r²SCAN run on KTiRu2O6 (Cmcm) finished: crystallographic density Dx = 4.41 g/cc, formation energy with respect to competing phases = 82 meV/atom, cohesive energy of the solid = 5.38 eV per atom, total density of states (TDOS) at EF = 0.28 per eV per atom
r²SCAN run on PtS (P42/m) finished: formation enthalpy = -0.5 eV per atom; vs observed: PtS (cooperite, P42/mmc): formation enthalpy = -81.6 kJ/mol
r²SCAN run on Au₆Cu₃₂La₁₈Ba₂Cs (R3̄m, No. 166) (remark: the magnetic order is undecided) finished: largest site-resolved magnetic moment = 0.11 μ_B, volume magnetization μ0M = 0.01 T, spin polarization ratio at the Fermi energy (absolute value) = 0.00 %
the study of a defect in DD-RSH-CAM (with r2SCAN's lattice and size correction) run on NH₄Cd₂ClF₄ (Pmmn, No. 59), fluorine vacancy (V_F) finished: donor level below the CBM (DD-RSH-CAM) = 1.17 eV, DD-RSH-CAM acceptor transition level of the defect relative to the valence band maximum = 5.33 eV, deepest defect level from the nearest band edge (DD-RSH-CAM) = 1.17 eV
r²SCAN run on Cd₂Pb₂SrS₃F₄ (C2, No. 5), (001)-oriented surface (remark: may be polar) finished: surface energy γ = 1.6 J/m^2
a search for hops corrected in HSE06 (with a learned potential, which alone relaxed some or all structures) run on scheelite HfGeO₄, ion: Cu, by: interstitial, directions: 1 finished: lowest barrier to long-range interstitial Cu migration with the HSE06 hybrid functional = 0.93 eV
r2SCAN+rVV10 run on Cu₂SrO₂ (I4₁/amd, No. 141), (100)-oriented surface, against: GaAs finished: semilocal ionization energy = 3.81 eV, depth of the conduction band minimum below the vacuum level in semilocal DFT = 1.77 eV
r2SCANh run on GaInBr₃ (Pc, No. 7) finished: calculated bandgap = 3.6 eV
r²SCAN run on Pb₃NiY (I4/mmm, No. 139) finished: crystallographic density Dx = 10.00 g/cc, cohesive energy of the solid = 3.67 eV per atom, total density of states (TDOS) at EF = 0.334 per eV per atom
RPA, on RPBE's structures run on Rh₄NbMg₅ (Cmmm, No. 65), (010)-oriented surface, sites: 2 finished: E_ads^RPA(CO) = -0.16 eV
r²SCAN run on Zr₄SrN₆ (Cmcm, No. 63) finished: calculated bandgap = 0.9 eV
r²SCAN run on W₄ThSrSi₄C₂ (P4/mmm, No. 123) finished: γ (most stable face and termination) = 0.48 J/m^2, work function Φ for the most stable facet and termination = 2.40 eV